crystal  space group  system  functional  theoretical bandgap energy [eV]
La2Fe2Al2C  C2/m  -  MS-PBEl  0.00
Mg2InGa3O8  R-3m  -  HSE06  4.45
CdMg2SO2  Cm  -  DSH  2.47
InScN2  I-42d  same cell size and shape as InGaN2  revTPSS  2.01